1. (-111)-oriented monoclinic ZrO₂ after surface hydroxylation (4.5 × 10¹⁴ OH/cm² in bridging sites), surface Zr atom (bonded to 7 O; 1.2 Å below the surface's top heavy atom; one of 3 alike): r²SCAN ΔSCF on r²SCAN+rVV10 geometries (remark: its lab check passed, but had no case like this; less sure for a transition metal in a compound) Zr 3d5/2 binding energy shift relative to the substrate peak 0.45 eV, ΔBE_initial(Zr 3d5/2) vs. substrate peak 0.38 eV, final-state contribution to the Zr 3d5/2 core-level shift relative to the substrate peak 0.07 eV